Simulation summary

Calculations on rhombohedral B₄C in R-3m with r²SCAN (remark: of the electrons alone, at long wavelengths) yield a birefringence magnitude of 0.279.